Computed values

Formula & Symmetry & Case & Functional & Remark & Work function φ [eV] & experiment \\
\hline
HfTiNbN3 & Imm2 & (010) surface, 4.4 Å film & PBEsol & - & 2.89 & - \\
CrSiTe$_3$ & - & Ag$_\text{Cr}$ in a sheet, 1 in 6 & r2SCAN & - & 5.19 & - \\
rocksalt HfN & - & (001) face, 13.5 Å film & r2SCAN & doubtful & 2.10 & HfN (Fm-3m): work function = 3.7 eV \\
MoReS$_4$ & C2/m & sheet, 2 layers & LDA & - & 4.68 & - \\
Mn$_2$AlSb & - & (100) film, about 10 Å thick (on the ordered crystal's own axes), with As for the outermost Sb & PBE & - & 4.20 & - \\
D0a TaNi$_3$ & - & (001) face, 9.1 Å film & PBEsol & - & 4.61 & - \\
monoclinic WP$_2$ & - & (100) face, 11.1 Å film & vdW-DF2 & - & 4.67 & - \\
Pt$_2$GeSi & - & (100) film, about 7 Å thick (on the ordered crystal's own axes), with Sn for the outermost Ge & LDA & - & 4.94 & - \\
RuAl & - & (110) film, about 12 Å thick & rev-vdW-DF2 & - & 5.04 & - \\
Heusler ZrCu2Al & Fm-3m & (110) surface, 6.6 Å film & LDA & - & 4.25 & - \\
ReFe$_3$ & P6$_3$/mmc & (10$\bar{1}$0) face, 8.7 Å film & PBEsol & doubtful & 4.83 & - \\
NbP & I4$_1$md & (110) face, 3.5 Å film & WC & - & 4.17 & - \\
rhombohedral graphite (C) & R$\bar{3}$m & sheet, 3 layers & HSE06 & - & 4.32 & C (graphene): work function = 4.5 eV (monolayer, undoped) \\
Mg$_4$Ni$_3$ & C2/m & (001) face, 16.0 Å film & r2SCAN & - & 3.82 & - \\
Ga$_2$AuBi$_3$ & P6/mmm & (11$\bar{2}$0) face, 10.9 Å film & PBE+D3(BJ) & - & 4.22 & - \\
LiAg$_2$Cd & Fm$\bar{3}$m & (110) face, 6.9 Å film & PBEsol & - & 4.04 & - \\
CaGa$_3$Si & I4mm & (100) face, 6.8 Å film & PBE & - & 3.95 & - \\
Sn2Si2Ge3C & Cm & (010) surface, 3.9 Å film & PBE & - & 4.51 & - \\
orthorhombic PtSi & Pnma & (100) face, 5.6 Å film & PBEsol & - & 5.13 & PtSi (Pnma): work function = 4.97 eV \\
Sc2Ni2In & P4/mbm & (100) surface, 7.1 Å film & PBE & - & 3.40 & - \\
In & P6$_3$/mmc & (0001) face, 5.5 Å film & PBE & - & 3.93 & In (tetragonal, I4/mmm): work function = 4.12 eV \\
ZrHfC$_2$ & R$\bar{3}$m & (10$\bar{1}$0) face, 5.7 Å film & PBEsol & - & 3.97 & - \\
Hf2Zr2Te3S2Se3 & - & sheet & PBEsol & - & 5.10 & - \\
TiNbO4 & I-4m2 & (100) surface, 5.9 Å film & PBE & - & 3.72 & - \\
RuO2 & P42/mnm & (001) surface, 6.2 Å film & PBE & - & 4.41 & RuO2 (tetragonal, P42/mnm): work function = 5.2 eV \\
YCu & Pm$\bar{3}$m & (110) face, 12.1 Å film & LDA & - & 3.47 & - \\
MnCo3 & Pmmm & (110) surface, 6.1 Å film & PBE & - & 4.73 & - \\
In$_3$Sr & P6$_3$/mmc & (0001) face, 7.5 Å film & PBEsol & - & 3.10 & - \\
fcc Cu & - & (001) face, 7.1 Å film & PBE+D3(BJ) & - & 4.51 & work function = 4.59 eV (fcc, single crystal, (001) face) \\
Al & - & (0001) film, about 7 Å thick & PBEsol & - & 3.90 & - \\
NiCuAl & Imm2 & (100) face, 9.7 Å film & PBE & - & 4.32 & - \\
Ti$_4$S$_4$TeSe$_3$ & P3m1 & sheet, 2 layers & r2SCAN+D3(BJ)-ATM+SOC & - & 5.49 & - \\